First-principles data

| crystal | case | method | remark | result |
|---|---|---|---|---|
| reaction Ta((CH3)3CN)(HN(CH3)2)(N(CH3)2)2(NH)* → Ta((CH3)3CN)(N(CH3)2)2(NH)* + HN(CH3)2* on N-terminated ε-TaN(10-11) | - | rev-vdW-DF2 | this method puts whole depositions too far uphill | ΔE_rxn (species adsorbed separately) -1.70 eV |
| reaction Al(Cp)* → Al* + (Cp)* on Al/Ru-terminated RuAl(110) | - | r²SCAN+rVV10//rev-vdW-DF2 | this method puts whole depositions too far uphill; an adsorbate's ring lies on the surface, and has nearly left its metal; the slab's lower magnetic state isn't used | ΔE_rxn (species adsorbed separately) -0.53 eV |
| the reaction Co(cyclo[C(CHCH3)CHCHCHCH])* → Co* + cyclo[C(CHCH3)CHCHCHCH]* on Co/Si-terminated CoSi2(110) | - | optB88-vdW//rev-vdW-DF2 | this method puts whole depositions too far uphill; the surface itself rearranges | ΔE_rxn (species adsorbed separately) -0.43 eV |
| the reaction CH* → C* + H* on Al-terminated D023-ZrAl3(110) | - | r²SCAN+rVV10//rev-vdW-DF2 | not checked against measurements | ΔE_rxn (species adsorbed separately) 0.78 eV |
| borosilicate glass with an atomic ratio B:Si = 4:15 (modeled as Si30B8O72) | reaction Si-O + NH3 → Si-NH2 + H-O of one molecule with one Si-O bond, at one 1.61 Å bond picked as typical, with the attacked Si bonded to 4 O, and the leaving O to 2 Si at an angle of 148° to the bond | r²SCAN on r²SCAN+rVV10 geometries | the same calculation in r2SCAN+rVV10 missed its lab check on reaction energies; the glass is a bond-switching model | reaction energy relative to the gas-phase molecule and the pristine glass (negative = exothermic) 1.33 eV |
| otherwise clean Ge(001)-(2×1) surface | reaction SiH2CH3* → SiH(CH3)* + H* (decomposition of an adsorbed fragment; the group's H moves to a surface Ge atom that is two bonds from its site, and its Si atom bonds to a surface Ge atom that is two bonds from its site) at the two atoms of one dimer (Ge-SiH2CH3 and Ge-H), 2.56 nm² cell | HSE06-D3(BJ)//r²SCAN+rVV10 | not checked against measurements | energy of reaction 0.21 eV; reaction energy to the product, at the best site found -0.17 eV |
| BHF2(ads) → BF2(ads) + H(ads) on the Pt(111) surface | - | r²SCAN+rVV10//rev-vdW-DF2 | not checked against measurements | ΔE_rxn (species adsorbed separately) -1.57 eV |
| cyclo[CH(O)CHCHCHCH]_ad + O_ad → cyclo[CCHCH(O)CHCH]_ad + OH_ad on the (100) surface of Rh | - | RPBE//rev-vdW-DF2 | not checked against measurements | ΔE_rxn (species adsorbed separately) 0.42 eV |
| Ni(CO)* → Ni* + CO* step on a NiSi2(111) surface terminated by Si and precovered with 10.4 Si atoms per nm² | 1.15 nm² cell | r²SCAN+rVV10//rev-vdW-DF2 | this method puts whole depositions too far uphill | ΔE_rxn (species adsorbed separately) 1.21 eV |
| Ta(110) with 4.9×10¹⁴ cm⁻² Cl adsorbed on the terrace | etch step *TaOCl + *Cl → TaOCl2(g) (the Ta is an adatom, and takes Cl from the terrace), 1.23 nm² cell | rev-vdW-DF2//r²SCAN+rVV10 | not checked against measurements; the open-shell product is less sure | reaction energy including product desorption 4.78 eV; E_des of the gaseous product 4.35 eV |
| reaction Hhfac* → hfac* + H* on Al/Cu-terminated η2-CuAl(001) (axes b < c < a) | Hhfac: hexafluoroacetylacetone (enol), hfac: hexafluoroacetylacetonate | r²SCAN+rVV10//rev-vdW-DF2 | not checked against measurements | ΔE_rxn (species adsorbed separately) -0.17 eV |
| H/Ge(110) | reaction Cl(g) + H* → HCl(g) (abstraction by a radical) at a surface Ge atom, 1.36 nm² cell | HSE06-D3(BJ)//r²SCAN+rVV10 | not checked against measurements | reaction energy from separated reactants to separated products -1.41 eV; reaction energy excluding product desorption (separated reactants to adsorbed products) -1.66 eV; product desorption energy 0.26 eV |
| the reaction SiHF2* → SiHF* + F* on Si-terminated HfSi(210) (axes b < c < a) | - | optB88-vdW//rev-vdW-DF2 | not checked against measurements | ΔE_rxn (species adsorbed separately) -0.24 eV |
| SiO2(101) surface in the α-cristobalite phase with a silanol number of 4.9 OH/nm² (single silanols) | etch step (*O)SiF(CH3)2 + HF(g) + NH3(g) → *OH + NH3(g) + SiF2(CH3)2(g) (HF breaking the last Si-O back bond, with NH3 as the proton's relay), 1.63 nm² cell | HSE06-D3(BJ)//r²SCAN+rVV10 | not checked against measurements | reaction energy from separated reactants to separated products 0.07 eV; final-state energy relative to the separated reactants (products still adsorbed) -1.11 eV; energy required to desorb both gaseous products 1.18 eV |
| cleavage of H from cyclo[CCH2CHCHCHCHCH2CH]*, yielding cyclo[CCCH2CHCHCHCHCH2]* and H*, on the (101) facet of Al/Cu-terminated θ-CuAl2 | - | r²SCAN+rVV10//rev-vdW-DF2 | not checked against measurements; the surface itself rearranges | ΔE_rxn (species adsorbed separately) 0.27 eV |
| dissociation of adsorbed SiBrI2 into adsorbed SiBrI and adsorbed I on the Si-terminated (021) surface of ZrSi2 (c < a < b setting) | - | optB88-vdW//rev-vdW-DF2 | not checked against measurements | ΔE_rxn (species adsorbed separately) -0.88 eV |
| NiSi(010) surface step SiCl2CH2CHCH2(ad) → SiClCH2CHCH2(ad) + Cl(ad) (Ni/Si-terminated, cell edges b < a < c) | - | RPBE//rev-vdW-DF2 | not checked against measurements | ΔE_rxn (species adsorbed separately) -0.23 eV |
| the reaction HCl* → Cl* + H* on Si-terminated IrSi(011) (axes b < a < c) precovered with 8.9 Cl per nm² | 1.57 nm² cell | RPBE//rev-vdW-DF2 | not checked against measurements | ΔE_rxn (species adsorbed separately) 0.03 eV |
| CH3CH2I* → CH3CHI* + H* on Mo(110) already carrying 10.7 × 10¹⁴ F adatoms/cm² | 1.12 nm² cell | optB88-vdW//rev-vdW-DF2 | not checked against measurements; the layer rearranges into a higher form than its reference, and a lower one may exist; an adsorbed state may be short-lived; the layer has a lower arrangement that the search missed | ΔE_rxn (species adsorbed separately) 0.21 eV |
| the reaction Ru(CH3NC(CH3)NCH2)(Me-amd)* → Ru(Me-amd)* + CH3NC(CH3)NCH2* on Ru(10-15) | Me-amd: N,N'-dimethylacetamidinate | RPBE//rev-vdW-DF2 | this method puts whole depositions too far uphill | ΔE_rxn (species adsorbed separately) -0.66 eV |
| (0001)-oriented LaF3 surface | ligand transfer F* + AlH(CH3)2 → H* + AlF(CH3)2, which hands H to a top La atom (originally bonded to 9 F), 1.33 nm² cell | r²SCAN+rVV10 | not checked against measurements; a ligand lies under the surface in that form | E_rxn for the most stable form of the surface found, isolated reactants to isolated products 0.35 eV |
| OSG (SiCOH) with a Si-CH2-Si to Si-O-Si ratio of 1:3 (Si32C16O48H32 cell) | reaction Si-C + CH3OH → Si-OCH3 + H-C of one molecule with one Si-C bond, mean over 3 typical bonds | r²SCAN on r²SCAN+rVV10 geometries | the same calculation in r2SCAN+rVV10 missed its lab check on reaction energies; the glass is a bond-switching model | reaction energy relative to the gas-phase molecule and the pristine glass (negative = exothermic) 0.05 eV |
| Si(100)-(2×1), with one F on each dimer atom | etch step F2(g) → F (on a further Si) + F (on the site's neighbour Si), with the surface's P-Si and Si-Si parted (the first reaction of F2 near the Si-Si back bond of (*Si)2(*SiF)SiF; doped with P; P in place of a subsurface Si, two bonds from the site), 1.18 nm² cell | rev-vdW-DF2//r²SCAN+rVV10 | not checked against measurements; a state is metallic, and so sensitive to the k-mesh; for very heavy doping, and the dopant's effect is uncertain by about 0.1 eV | product energy minus the sum of the isolated reactant energies -6.89 eV |
| SiBr(CH3)2(ads) → Si(CH3)2(ads) + Br(ads) on the W(110) surface | - | r²SCAN+rVV10//rev-vdW-DF2 | not checked against measurements | ΔE_rxn (species adsorbed separately) -3.49 eV |